{"compound": "Fe2 O12 Sr3 W2", "space_group": "P-4", "method": "r²SCAN+U", "largest local moment [μB]": 4.03, "magnetization [T]": 0.00, "energy change from FM to the most stable non-FM ordering [meV per magnetic atom]": -13}
{"compound": "Cr2O5·H2O", "space_group": "P1", "method": "r²SCAN", "largest local moment [μB]": 1.37, "magnetization [T]": 0.00, "energy change from FM to the most stable non-FM ordering [meV per magnetic atom]": -5.7}